DFT results

[SevenNet-0 (machine-learned potential)] Ag5Ba2Mg5 (space group Pmmm, orthorhombic): θD from elastic constants = 209.9 K